Computed values

EAM (force field) gives Fe₃Co₆NiPd₅ in Cm, monoclinic (remark: doubtful) a FeCo₂Ni₂–FeCo₂Pd₂ mixing energy (R3m endmembers as reference) of 4.678 meV atom⁻¹.

optB88-vdW+SOC gives the Pd(Ir) defect in PuIr₃B₂ in P6/mmm, hexagonal (sublattice concentration 1/18) an electronic density of states near the Fermi level (within about 0.4 eV) of 1.007 states/eV per atom, a net magnetic moment of the simulation cell (spin only) of 27.73 μ_B, a highest spin magnetic moment among all atomic sites of 4.662 μ_B and a maximum absolute m_orb over all atomic sites of 2.320 μ_B.

PET-MAD-S 1.6 (machine-learned potential) gives the Al(Ga) defect in Ti₄Ru₅Ga in P4/mmm, tetragonal (sublattice concentration 1/4) an energy of substitution of -0.6 eV.

DFT (r2SCAN) predicts that the Nᵢ⁰ defect in monoclinic V₆C₅ in C2/m, monoclinic (simulation box of 33 atoms) has a maximum host-atom displacement of 0.101 angstrom.

DFT (PBEsol) gives Li2AlGaTe2Se2 in P1 an average distance from Se to its 4 nearest neighbors of 2.500 angstrom.

DFT (LDA) predicts that TiNb₂TaC₄ in P4/mmm, tetragonal has an electronic density of states near the Fermi level (within about 0.4 eV) of 0.336 states/eV per atom.

DFT (PBEsol) predicts that the (010) surface of CdZn₄Se₃Te₂ in Imm2, orthorhombic (4.2 Å slab) has an ionisation energy of 5.1 eV.

DFT (r2SCAN) predicts that a neutral S-on-Br antisite in a sheet of ZrS2Br2 (30-atom cell, from the pure elements) has a defect formation energy of 1.9 eV.